## monoclinic VRbCs2O4 (P21/m)
r2SCAN+SOC results
valence spin splitting: 0.00 meV
valence spin splitting coefficient α: 0.00 eV Å
conduction spin splitting: 0.00 meV
conduction spin splitting coefficient α: 0.00 eV Å

## Rb2NaBP2 (C2/m)
r2SCAN+SOC results
valence spin splitting: 0.00 meV
valence spin splitting coefficient α: 0.00 eV Å
conduction spin splitting: 0.00 meV
conduction spin splitting coefficient α: 0.00 eV Å